Calculated properties

KrF₃ (space group P2₁/c, no. 14) by rVV10 (remark: doubtful) => electron effective mass m* 2.95 m0
TiZnAl (space group P6₃/mmc, no. 194), +2% [1-100] uniaxial strain by HSE06 hybrid DFT => E_strained − E_unstrained 3.841 meV per atom, uniaxial normal stress (compression negative) 3.917 GPa
C₆H₆N₂O₂Te (space group P-1, no. 2), (001) plane strained biaxially by +1% by r2SCAN+D3(BJ) => electron effective mass m* 2.05 m0
Ta₆WMo (space group I4/mmm, no. 139) by TM => density of states within about 0.2 eV of the Fermi energy 1.108 states/eV per atom
Ta₃Si₅Ge (space group C2, no. 5) by DFT (PBEsol) => lowest q = 0 optical phonon frequency ν_opt (minus sign if imaginary) 102.6 cm-1
RuIr2Ge (space group Fm-3m) by DFT (PBEsol) => density of states within about 0.2 eV of the Fermi energy 1.755 states/eV per atom, mean carrier speed at the Fermi energy 2.189 10⁵ m/s, spin polarisation in the vicinity of the Fermi level -36.39 %, maximum local spin moment 0.794 μ_B
Mg2Pt9Ir (space group P4/mmm) by DFT (PBEsol) (remark: doubtful) => maximum local spin moment 0.381 μ_B
Sc₂Au₂Zn₃ (space group C2/m, no. 12), (100) plane strained biaxially by +1.2% by PET-OMAD-S (machine-learned potential) => E_strained − E_unstrained 2.141 meV per atom, direction-averaged in-plane stress σ_ip (positive for tension) 1.652 GPa